Computed values

Calculations on GaPd2Mg [P4/mmm] with HISS yield a density of states N(E) averaged over approximately EF ± 0.4 eV of 0.278 states/eV per atom.
Calculations on Rh2AsBi [P21/c] with DFT-r2SCAN yield a density of states N(E) averaged over approximately EF ± 0.4 eV of 0.520 states/eV per atom.
Calculations on La2CuGa4Al3 [C222] with DFT-HSE06 yield a density of states N(E) averaged over approximately EF ± 0.4 eV of 0.236 states/eV per atom.
With DFT-r2SCAN, we obtain for Fe8CoNi [P3m1] a density of states N(E) averaged over approximately EF ± 0.4 eV of 0.941 states/eV per atom, a spin polarization around the Fermi energy of -70.31 % and a maximum local spin moment of 2.645 Bohr magnetons.